DFT results

v2-sregTM run on orthorhombic GaB4P4Sb [#44] finished: density of states within about 0.2 eV of the Fermi level = 0.030 states/eV per atom
LDA+SOC run on cubic PtAu7 [#225] finished: density of states within about 0.2 eV of the Fermi level = 0.341 states/eV per atom